Computed values

[r2SCAN meta-GGA] Pt4Ag3 [Cm, No. 8]: unscreened intraband plasma energy = 3.14 eV, lowest principal unscreened plasma frequency = 3.02 eV, lowest plasmon frequency = 23.68 eV, localised surface plasmon Q factor (−ε1/ε2) for 633 nm light = 0.52, absorptance averaged over the solar spectrum in the opaque limit = 31 %, visible transmittance T_vis at a film thickness of 10 nm = 20 %
[r2SCAN+rVV10] NiV2Se4S2 [C2/m]: unscreened intraband plasma energy = 2.11 eV, lowest principal unscreened plasma frequency = 0.61 eV, lowest plasmon frequency = 7.20 eV, absorptance averaged over the solar spectrum in the opaque limit = 57 %, visible transmittance T_vis at a film thickness of 10 nm = 32 %, spectral width of the hyperbolic regime = 0.10 eV
[r2SCAN meta-GGA] ErMn2Si2 [I4/mmm, No. 139]: unscreened intraband plasma energy = 3.37 eV, lowest principal unscreened plasma frequency = 3.23 eV, lowest plasmon frequency = 17.40 eV, absorptance averaged over the solar spectrum in the opaque limit = 48 %, visible transmittance T_vis at a film thickness of 10 nm = 28 %, spectral width of the hyperbolic regime = 0.00 eV
[r2SCAN meta-GGA] Cu3Ag [P4/nmm, No. 129]: unscreened intraband plasma energy = 8.77 eV, lowest principal unscreened plasma frequency = 8.35 eV, localised surface plasmon Q factor (−ε1/ε2) for 633 nm light = 1.8, absorptance averaged over the solar spectrum in the opaque limit = 18 %, visible transmittance T_vis at a film thickness of 10 nm = 41 %, spectral width of the hyperbolic regime = 0.00 eV
[r2SCAN+rVV10] HoZrSb [I4/mmm]: unscreened intraband plasma energy = 3.39 eV, lowest principal unscreened plasma frequency = 2.68 eV, lowest plasmon frequency = 16.37 eV, absorptance averaged over the solar spectrum in the opaque limit = 50 %, visible transmittance T_vis at a film thickness of 10 nm = 33 %, spectral width of the hyperbolic regime = 0.00 eV
[r2SCAN meta-GGA] Zn4GaAl5 [C2/m]: unscreened intraband plasma energy = 10.98 eV, lowest principal unscreened plasma frequency = 9.39 eV, lowest plasmon frequency = 14.32 eV, localised surface plasmon Q factor (−ε1/ε2) for 633 nm light = 2.7, absorptance averaged over the solar spectrum in the opaque limit = 8 %, visible transmittance T_vis at a film thickness of 10 nm = 10 %
[r2SCAN meta-GGA] Y3ZnC [Pm-3m, No. 221]: unscreened intraband plasma energy = 2.01 eV, lowest plasmon frequency = 10.36 eV, absorptance averaged over the solar spectrum in the opaque limit = 56 %, visible transmittance T_vis at a film thickness of 10 nm = 27 %, interband ε2 averaged over 800–2500 nm = 16
[r2SCAN meta-GGA] CaSc2Ga6 [P6/mmm, No. 191]: unscreened intraband plasma energy = 4.79 eV, lowest principal unscreened plasma frequency = 4.21 eV, lowest plasmon frequency = 14.52 eV, absorptance averaged over the solar spectrum in the opaque limit = 42 %, visible transmittance T_vis at a film thickness of 10 nm = 18 %, spectral width of the hyperbolic regime = 0.00 eV
[r2SCAN meta-GGA] LaAg2Sn2 [P21/m]: unscreened intraband plasma energy = 3.52 eV, lowest principal unscreened plasma frequency = 3.00 eV, lowest plasmon frequency = 12.10 eV, localised surface plasmon Q factor (−ε1/ε2) for 633 nm light = 0.02, absorptance averaged over the solar spectrum in the opaque limit = 43 %, visible transmittance T_vis at a film thickness of 10 nm = 24 %
[r2SCAN+rVV10] Y2RhBi [P2_1/m, No. 11]: unscreened intraband plasma energy = 1.98 eV, lowest principal unscreened plasma frequency = 1.15 eV, lowest plasmon frequency = 13.54 eV, absorptance averaged over the solar spectrum in the opaque limit = 50 %, visible transmittance T_vis at a film thickness of 10 nm = 28 %, spectral width of the hyperbolic regime = 0.00 eV
[r2SCAN meta-GGA] Sr2Pd2Sn [C2/c]: unscreened intraband plasma energy = 2.82 eV, lowest principal unscreened plasma frequency = 2.28 eV, lowest plasmon frequency = 10.76 eV, localised surface plasmon Q factor (−ε1/ε2) for 633 nm light = 0.24, absorptance averaged over the solar spectrum in the opaque limit = 45 %, visible transmittance T_vis at a film thickness of 10 nm = 37 %
[r2SCAN meta-GGA] MgCo4Al8 [I4/mmm, No. 139]: unscreened intraband plasma energy = 3.52 eV, lowest plasmon frequency = 18.41 eV, localised surface plasmon Q factor (−ε1/ε2) for 633 nm light = 0.11, absorptance averaged over the solar spectrum in the opaque limit = 42 %, visible transmittance T_vis at a film thickness of 10 nm = 38 %, interband ε2 averaged over 800–2500 nm = 43
[r2SCAN meta-GGA] Zr3Ir2PdIn2Al [Amm2, No. 38]: unscreened intraband plasma energy = 2.80 eV, lowest principal unscreened plasma frequency = 1.16 eV, lowest plasmon frequency = 14.78 eV, absorptance averaged over the solar spectrum in the opaque limit = 45 %, visible transmittance T_vis at a film thickness of 10 nm = 19 %, spectral width of the hyperbolic regime = 0.03 eV
[r2SCAN meta-GGA] Sc2Si [P-62m, No. 189]: unscreened intraband plasma energy = 1.95 eV, lowest principal unscreened plasma frequency = 1.36 eV, lowest plasmon frequency = 15.22 eV, absorptance averaged over the solar spectrum in the opaque limit = 53 %, visible transmittance T_vis at a film thickness of 10 nm = 25 %, spectral width of the hyperbolic regime = 0.00 eV
[r2SCAN meta-GGA] BaMg6Tl2 [P4/mmm]: unscreened intraband plasma energy = 5.11 eV, lowest plasmon frequency = 10.09 eV, localised surface plasmon Q factor (−ε1/ε2) for 633 nm light = 0.83, absorptance averaged over the solar spectrum in the opaque limit = 28 %, visible transmittance T_vis at a film thickness of 10 nm = 23 %, spectral width of the hyperbolic regime = 0.00 eV
[r2SCAN meta-GGA] Sc3IrGa2AlGe2 [Amm2, No. 38]: unscreened intraband plasma energy = 2.83 eV, lowest principal unscreened plasma frequency = 2.69 eV, lowest plasmon frequency = 16.32 eV, absorptance averaged over the solar spectrum in the opaque limit = 52 %, visible transmittance T_vis at a film thickness of 10 nm = 21 %, spectral width of the hyperbolic regime = 0.00 eV
[r2SCAN meta-GGA] Pt2InAl [P63/mmc]: unscreened intraband plasma energy = 5.78 eV, lowest principal unscreened plasma frequency = 4.77 eV, lowest plasmon frequency = 15.57 eV, absorptance averaged over the solar spectrum in the opaque limit = 41 %, visible transmittance T_vis at a film thickness of 10 nm = 24 %, spectral width of the hyperbolic regime = 0.00 eV
[r2SCAN meta-GGA] Ca3Ni2Rh2As4 [P-3m1, No. 164]: unscreened intraband plasma energy = 4.24 eV, lowest principal unscreened plasma frequency = 1.17 eV, lowest plasmon frequency = 15.47 eV, absorptance averaged over the solar spectrum in the opaque limit = 48 %, visible transmittance T_vis at a film thickness of 10 nm = 35 %, spectral width of the hyperbolic regime = 0.00 eV
[r2SCAN meta-GGA] Ba4Sc3UO12 [Im-3m, No. 229]: unscreened intraband plasma energy = 0.74 eV, lowest plasmon frequency = 12.52 eV, absorptance averaged over the solar spectrum in the opaque limit = 87 %, visible transmittance T_vis at a film thickness of 10 nm = 95 %, interband ε2 averaged over 800–2500 nm = 2.2
[r2SCAN meta-GGA] Ba2Zn3Ge [Fmmm, No. 69]: unscreened intraband plasma energy = 2.35 eV, lowest principal unscreened plasma frequency = 1.82 eV, lowest plasmon frequency = 10.09 eV, localised surface plasmon Q factor (−ε1/ε2) for 633 nm light = 0.44, absorptance averaged over the solar spectrum in the opaque limit = 47 %, visible transmittance T_vis at a film thickness of 10 nm = 45 %
[r2SCAN meta-GGA] Sr4CuTi3O12 [Im-3m, No. 229]: unscreened intraband plasma energy = 1.91 eV, absorptance averaged over the solar spectrum in the opaque limit = 80 %, visible transmittance T_vis at a film thickness of 10 nm = 79 %, interband ε2 averaged over 800–2500 nm = 5.0
[r2SCAN meta-GGA] AgAu3Sn [Cmcm]: unscreened intraband plasma energy = 6.00 eV, lowest principal unscreened plasma frequency = 5.28 eV, localised surface plasmon Q factor (−ε1/ε2) for 633 nm light = 0.84, absorptance averaged over the solar spectrum in the opaque limit = 27 %, visible transmittance T_vis at a film thickness of 10 nm = 22 %, spectral width of the hyperbolic regime = 0.00 eV
[r2SCAN meta-GGA] FeCo5Al4 [P4/mmm]: unscreened intraband plasma energy = 3.76 eV, lowest principal unscreened plasma frequency = 2.86 eV, lowest plasmon frequency = 18.62 eV, absorptance averaged over the solar spectrum in the opaque limit = 46 %, visible transmittance T_vis at a film thickness of 10 nm = 24 %, spectral width of the hyperbolic regime = 0.00 eV
[r2SCAN meta-GGA] TaMo3BeB3 [Amm2, No. 38]: unscreened intraband plasma energy = 5.37 eV, lowest principal unscreened plasma frequency = 4.79 eV, absorptance averaged over the solar spectrum in the opaque limit = 41 %, visible transmittance T_vis at a film thickness of 10 nm = 25 %, spectral width of the hyperbolic regime = 0.00 eV, interband ε2 averaged over 800–2500 nm = 34
[r2SCAN meta-GGA] NiZr6N4 [Cmcm, No. 63]: unscreened intraband plasma energy = 3.21 eV, lowest principal unscreened plasma frequency = 2.47 eV, lowest plasmon frequency = 15.79 eV, localised surface plasmon Q factor (−ε1/ε2) for 633 nm light = 0.32, absorptance averaged over the solar spectrum in the opaque limit = 40 %, visible transmittance T_vis at a film thickness of 10 nm = 30 %
[r2SCAN meta-GGA] Sc3Mg3Zn2 [R3m, No. 160]: unscreened intraband plasma energy = 3.00 eV, lowest principal unscreened plasma frequency = 2.79 eV, lowest plasmon frequency = 12.63 eV, localised surface plasmon Q factor (−ε1/ε2) for 633 nm light = 0.12, absorptance averaged over the solar spectrum in the opaque limit = 42 %, visible transmittance T_vis at a film thickness of 10 nm = 27 %
[r2SCAN meta-GGA] CaMg2Ga2 [C2/m]: unscreened intraband plasma energy = 4.73 eV, lowest principal unscreened plasma frequency = 4.59 eV, lowest plasmon frequency = 12.04 eV, absorptance averaged over the solar spectrum in the opaque limit = 41 %, visible transmittance T_vis at a film thickness of 10 nm = 18 %, spectral width of the hyperbolic regime = 0.00 eV
[r2SCAN+rVV10] ZnIn6Sb2 [P-62m, No. 189]: unscreened intraband plasma energy = 5.40 eV, lowest principal unscreened plasma frequency = 5.07 eV, lowest plasmon frequency = 11.94 eV, localised surface plasmon Q factor (−ε1/ε2) for 633 nm light = 0.81, absorptance averaged over the solar spectrum in the opaque limit = 23 %, visible transmittance T_vis at a film thickness of 10 nm = 10 %
[r2SCAN meta-GGA] MgAu5Ga [P4/mmm, No. 123]: unscreened intraband plasma energy = 7.97 eV, lowest principal unscreened plasma frequency = 7.25 eV, localised surface plasmon Q factor (−ε1/ε2) for 633 nm light = 2.0, absorptance averaged over the solar spectrum in the opaque limit = 19 %, visible transmittance T_vis at a film thickness of 10 nm = 40 %, spectral width of the hyperbolic regime = 0.00 eV
[r2SCAN meta-GGA] ScMgAu6 [C2/m]: unscreened intraband plasma energy = 5.32 eV, lowest principal unscreened plasma frequency = 4.96 eV, localised surface plasmon Q factor (−ε1/ε2) for 633 nm light = 0.40, absorptance averaged over the solar spectrum in the opaque limit = 35 %, visible transmittance T_vis at a film thickness of 10 nm = 25 %, spectral width of the hyperbolic regime = 0.00 eV
[r2SCAN meta-GGA] Ti2Cu3Al3 [Pmmm, No. 47]: unscreened intraband plasma energy = 3.44 eV, lowest principal unscreened plasma frequency = 2.89 eV, lowest plasmon frequency = 16.48 eV, absorptance averaged over the solar spectrum in the opaque limit = 44 %, visible transmittance T_vis at a film thickness of 10 nm = 32 %, spectral width of the hyperbolic regime = 0.00 eV
[r2SCAN meta-GGA] TiVFe2 [Fm-3m, No. 225]: unscreened intraband plasma energy = 5.45 eV, lowest plasmon frequency = 15.61 eV, localised surface plasmon Q factor (−ε1/ε2) for 633 nm light = 0.01, absorptance averaged over the solar spectrum in the opaque limit = 41 %, visible transmittance T_vis at a film thickness of 10 nm = 24 %, interband ε2 averaged over 800–2500 nm = 32